Simulation summary

Compound	Theory	Work of separation (WoS) [J/m2]	Shortest interatomic distance across the interface [Å]	CPD [eV]
P4/mmm FePd(100) on Pnma Pd3B(001)	r2SCAN+rVV10	2.98	2.06	-0.964